crystal & space group & case & theory & remark & result \\
\hline
Ga4 Pt13 Y6 & Im-3m & Au_Pt defect (next to 6 Y), 1 in 26 & DFT (r2SCAN) & - & substitution energy 1.08 eV \\
Ag4 Mg2 Sr1 & I4/mmm & (100) face, 14.3 Å film & BLYP & doubtful: it includes the strain energy of another functional's geometry & surface formation energy 0.57 J/m2 \\